Calculated properties

crystal & symmetry & functional & rms displacement along one axis at 0 K (Ba) [Å] & rms displacement along one axis at 0 K (Se) [Å] \\
\hline
BaSe & Pm-3m, cubic & r2SCAN+rVV10 & 0.046 & 0.047 \\